First-principles data

Ge dangling bond (backed by three Si) with N in place of the Ge near the interface of SiO2 on relaxed Si0.75Ge0.25(001), distance from interface 2 into the Si0.75Ge0.25: 0.6 Å; r2SCAN (remark: one site in one model; not checked against measurements); passivation reaction energy (negative if exothermic) exchanging atoms with N2 molecules and Ge (Fermi level at mid-gap of Si0.75Ge0.25): -1.09 eV
a Ge dangling bond (backed by two Ge and one Si) with N in place of the Ge near the interface of SiO2 on relaxed Si0.25Ge0.75(001), 0.5 Å into the Si0.25Ge0.75 from interface 2; HISS (remark: one site in one model; not checked against measurements); passivation reaction energy (negative if exothermic) exchanging atoms with N2 molecules and Ge (Fermi level at mid-gap of Si0.25Ge0.75): 0.83 eV